First-principles data

transition-state theory on RPBE//r²SCAN+rVV10 run on low-cristobalite SiO2(101) carrying 4.9 single (Q³) SiOH groups per 100 Å², reaction O-Sn(iPr)(NMe2)2* + H2O → O-Sn(iPr)(NMe2)(OH)* + HNMe2 (co-reactant's ligand exchange; following O-H* + Sn(iPr)(NMe2)3 → O-Sn(iPr)(NMe2)2* + HNMe2; the grafted Sn is bonded to one O of the surface), simulation cell of area 1.63 nm² (remark: r2SCAN+rVV10 missed its lab check on barriers) finished: log10 of the gas-surface reaction rate per available site (s⁻¹) at a reactant partial pressure of 1 Torr and 300 °C = 1.7, log10 of the gas-surface reaction rate per available site (s⁻¹) at a reactant partial pressure of 1 Torr and 400 °C = 1.7, lg(k/s⁻¹) for passage over the barrier from the adsorbed state at 100 °C = 9.3, lg(k/s⁻¹) for passage over the barrier from the adsorbed state at 200 °C = 10.0, lg(k/s⁻¹) for passage over the barrier from the adsorbed state at 300 °C = 10.4, lg(k/s⁻¹) for passage over the barrier from the adsorbed state at 400 °C = 10.6